Calculated properties

Calculations on a C atom (in C5H2F6O2; bonded to 3 F and C; one of 2 alike) of reacted hexafluoroacetylacetone (enol) (turned into C6H5F6O2 (with CH3 from the slab, on Si)) on amorphous SiO2 with 4.1 Si-CH3 groups/nm² (adsorbate coverage of 0.69 per nm²) with HSE06 ΔSCF on r2SCAN+rVV10 geometries (remark: not checked against measurements; one small patch, and a learned potential made the glass; other products may be lower) yield a C 1s core-electron binding energy shift (ΔCEBE) relative to isolated Hhfac (C attached to 3 F and C, bonds to non-H atoms of 1.34, 1.34, 1.34 and 1.52 Å) of -1.71 eV.